Calculated properties

* Pd$_{2}$SnBi intermetallic [Pbcm]: r²SCAN Pd 4d orbital occupancy per atom 9.3, barycentre of the filled part of the Pd 4d band referenced to the Fermi energy -3.34 eV, Sn 5s orbital occupancy per atom 1.5, barycentre of the filled part of the Sn 5s band referenced to the Fermi energy -7.52 eV, Sn 5p orbital occupancy per atom 2.5, barycentre of the filled part of the Sn 5p band referenced to the Fermi energy -3.19 eV
* As1 Cl6 Cs1 Rb2 [P2$_{1}$/c]: r²SCAN+rVV10 As 4p orbital occupancy per atom 2.2, Cl 3p orbital occupancy per atom 5.6, barycentre of the filled part of the Cl 3p band referenced to the valence band edge E$_{v}$ -1.73 eV
* Cr1 O4 Ru1 [I41md]: r²SCAN+U Cr 3d orbital occupancy per atom 4.0, barycentre of the filled part of the Cr 3d band referenced to the Fermi energy -3.10 eV, Ru 4d orbital occupancy per atom 5.6, barycentre of the filled part of the Ru 4d band referenced to the Fermi energy -4.50 eV, O 2p orbital occupancy per atom 4.9, barycentre of the filled part of the O 2p band referenced to the Fermi energy -4.26 eV
* SrCaLaBiO6 [P-4n2]: r²SCAN Bi 6p orbital occupancy per atom 1.1, barycentre of the filled part of the Bi 6p band referenced to the valence band edge E$_{v}$ -3.50 eV, O 2p orbital occupancy per atom 5.1, barycentre of the filled part of the O 2p band referenced to the valence band edge E$_{v}$ -1.41 eV
* Cs$_{2}$RbScBi$_{2}$ intermetallic [Ibam]: r²SCAN+rVV10 Cs 5p orbital occupancy per atom 6.0, barycentre of the filled part of the Cs 5p band referenced to the valence band edge E$_{v}$ -9.89 eV, Rb 4p orbital occupancy per atom 6.0, barycentre of the filled part of the Rb 4p band referenced to the valence band edge E$_{v}$ -12.41 eV, Sc 3d orbital occupancy per atom 1.6, barycentre of the filled part of the Sc 3d band referenced to the valence band edge E$_{v}$ -1.05 eV
* Cu1 N6 O12 Pb1 Tl2 [Fmmm]: r²SCAN+U Tl 6s orbital occupancy per atom 1.9, barycentre of the filled part of the Tl 6s band referenced to the valence band edge E$_{v}$ -4.07 eV, Tl 6p orbital occupancy per atom 0.4, barycentre of the filled part of the Tl 6p band referenced to the valence band edge E$_{v}$ -5.79 eV, Pb 6s orbital occupancy per atom 2.0, barycentre of the filled part of the Pb 6s band referenced to the valence band edge E$_{v}$ -6.14 eV
* spinel Cu2GeO4 [I41/amd]: r²SCAN Cu 3d orbital occupancy per atom 9.2, barycentre of the filled part of the Cu 3d band referenced to the valence band edge E$_{v}$ -2.09 eV, Ge 4s orbital occupancy per atom 0.5, barycentre of the filled part of the Ge 4s band referenced to the valence band edge E$_{v}$ -8.31 eV, Ge 4p orbital occupancy per atom 1.0, barycentre of the filled part of the Ge 4p band referenced to the valence band edge E$_{v}$ -5.14 eV
* Er1 Fe2 Ge2 [I4/mmm]: r²SCAN Er 5d orbital occupancy per atom 2.3, barycentre of the filled part of the Er 5d band referenced to the Fermi energy -2.93 eV, Fe 3d orbital occupancy per atom 6.7, barycentre of the filled part of the Fe 3d band referenced to the Fermi energy -2.78 eV, Ge 4s orbital occupancy per atom 1.3, barycentre of the filled part of the Ge 4s band referenced to the Fermi energy -9.51 eV